First-principles data

crystal, space group, functional, enthalpy of formation [eV/atom]
Li6RbSbO6, R-3m, r2SCAN meta-GGA, -2.0
IrNiSi2, Pmc2_1, r2SCAN meta-GGA, -0.6